DFT results

Au2In2SnSb (gold indium tin antimonide) (space group R3m) | PBEsol | stiffness matrix element C33 89.29 GPa | stiffness matrix element C44 11.06 GPa | Drude plasma energy ħω_p averaged over directions 5.753 eV | bare in-plane plasma frequency ω_p,ab 5.835 eV | c-axis Drude plasma frequency 5.586 eV | orientationally averaged ρλ figure of merit 14.46 10⁻¹⁶ Ω m²